DFT results

C40 niobium disilicide; LDA; electronic density of states near the Fermi level (within about 0.2 eV): 0.356 states/eV per atom